crystal  symmetry  system  functional  static ε_r
tetragonal Zn4HgS5  I-4  -  r²SCAN  10
Rb4H2O2BrCl  Pm  -  r²SCAN  6
cubic GaRbCs2F6  Fm-3m  -  GGA-PBEsol  10
orthorhombic CdZnTe2  Pmc21  -  r²SCAN+D4  10
ZrGe2O6  P-31m  -  r²SCAN  20
monoclinic NaPS2  Cc  -  r²SCAN  7
monoclinic GaInSTe2  Cc  -1.5% biaxial strain in the (001) plane  r²SCAN  12
trigonal Al2PAs  P3m1  +3% uniaxial strain along [0001], other dimensions held  GGA-PBEsol  11
monoclinic PtBaO3  C2/m  -  r²SCAN  17
Na2MgH4  I4/mmm  -  GGA-PBEsol  17
monoclinic CdZnBeTe3  Cc  -  r²SCAN  10
trigonal V2Li2MgBaO8  P-3  -  r²SCAN+D3(BJ)-ATM  9
cubic CaRaBaTeO6  F-43m  -  GGA-PBEsol  19
NaPtPS4  I4/mcm  at 1.5 GPa  GGA-PBEsol  8
trigonal K2FrF3  P-3m1  -1.2% uniaxial strain along [0001]  r²SCAN  7
monoclinic YRb2SbTe4  P2/m  on the lattice of K2YSbTe4  GGA-PBEsol  21